compound  space group  theory  G_VRH [GPa]  isotropic Young's modulus in the Voigt–Reuss–Hill (VRH) scheme [GPa]  stiffness matrix element C11 [GPa]  stiffness matrix element C12 [GPa]  stiffness matrix element C13 [GPa]  stiffness matrix element C33 [GPa]
Pb2CGe  R3m  PET-OMAD-S (machine-learned potential)  18.28  48.97  70.89  37.20  38.48  90.26
Cd2SeS  No. 115  Stillinger-Weber (force field)  35.94  89.14  107.6  26.49  37.37  96.96